Calculated properties

compound, symmetry, system, method, remark, result, lab value
tetragonal ZrTi₂In₅(100) surface, I4/mmm, 4.3 Å film, r2SCAN meta-GGA, -, mean nearest-neighbour (NN) spacing 2.858 Å; film thickness measured between the outermost atomic centers 3.348 Å; shortest interatomic distance d_min 2.777 Å, -
trigonal Cd₇ZnS₅Se₃, P3m1, "phosphorus substituting for selenium (site 1 of 3), 1 in 9", r2SCAN meta-GGA, -, substitution energy E_sub 2.17 eV, -
cubic IrRh₇, Fm3̄m, "neutral iridium monovacancy, 32-atom cell", r2SCAN+D3(BJ), -, average DOS within approximately ±0.4 eV of the Fermi level 1.236 states/eV per atom, -
tetragonal Hf₂Au₃Cu(110) surface, P4mm, 4.9 Å film, r2SCAN meta-GGA, doubtful, average DOS within approximately ±0.2 eV of the Fermi level 0.295 states/eV per atom, -
Pd₄Ag₃, -, "(101)-cut slab, about 8 Å thick ({771} on the underlying cubic axes), with Mg for the outermost Ag", HSE06 hybrid DFT, -, calculated band gap E_g 0.00 eV, -
hexagonal SrRh₆As₄, P6̄m2, "neutral arsenic-on-rhodium antisite (12-fold site), 33-atom cell, from the pure elements", r2SCAN meta-GGA, -, defect formation enthalpy ΔH_f 2.65 eV, -
tetragonal Pd₈Al, I4/mmm, -, r2SCAN meta-GGA, -, lattice parameter a 8.270 Å; length of lattice vector c 3.870 Å; density ρ 11.02 g/cc; mean nearest-neighbour (NN) spacing 2.715 Å; shortest interatomic distance d_min 2.703 Å, -
Pt3PdTe8, C2/m, -, r2SCAN meta-GGA, -, average DOS within approximately ±0.4 eV of the Fermi level 0.372 states/eV per atom, -
orthorhombic CaZr₂TeO₈, Cmmm, "phosphorus substituting for oxygen (next to 1 Ca, 1 O and 2 Zr), 12.5% P", r2SCAN meta-GGA, -, total magnetic moment per cell 1 μ_B, -
orthorhombic Al₂BAs₃(010) surface, Imm2, 17.1 Å film, WC, doubtful: it includes the strain energy of another functional's geometry, surface energy per unit area 1.03 J/m2, -
AuBe5-type UNi₅, -, -, DFT (PBEsol), -, density ρ 11.92 g/cc; mean nearest-neighbour (NN) spacing 2.482 Å; lattice parameter a 6.666 Å; average nearest-neighbor distance around Ni (CN = 6) 2.438 Å, "density 11.31 g/cm³ (face-centered cubic), a = 6.78 Å (UNi5 type (AuBe5 type), cubic, X-ray diffraction)"
triclinic Pd₁₃Si₂, P1̄, -, MACE-MPA-0 (machine-learned potential), without LO-TO splitting, top zone-centre optical mode 332 cm⁻¹, -
Sr4O3F2, C2/m, -, r2SCAN meta-GGA, -, electron effective mass 0.51 m₀, -
tetragonal Y₂Sc₂In₂O, I4/mmm, -, r2SCAN meta-GGA, -, lattice parameter a 4.436 Å; length of lattice vector c 15.99 Å; density ρ 5.420 g/cc; mean nearest-neighbour (NN) spacing 2.579 Å; ⟨d_NN⟩ for Y 2.622 Å, -
monoclinic ordered MoAs₀.₇₅P₀.₂₅, Pm, -, DFT (PBEsol), -, bulk modulus B 198 GPa, -
orthorhombic Ba₂Pd₄InSn₃, C222, "zinc substituting for palladium (site 2 of 3), 1 in 12", DFT (PBEsol), -, average DOS within approximately ±0.4 eV of the Fermi level 0.575 states/eV per atom, -